Simulation summary

r²SCAN predicts that Ag3ZnF6 [P21/c, monoclinic] has an electron density of states mass of 17 m_e, an effective density of conduction states at 300 K of 1.7e+21 per cm³, a distance to the next conduction band of its spin of 0.00 eV, a hole mass of 35 m_e, a hole density of states mass of 22 m_e and an effective density of valence states at 300 K of 2.5e+21 per cm³.